Simulation summary

Ti₇O₈N₃ in C2/m, monoclinic by PBEsol => total magnetic moment per atom 0.00 μB per atom
TaNiGa in P63/mmc by r2SCAN => total magnetic moment per atom 0.00 μB per atom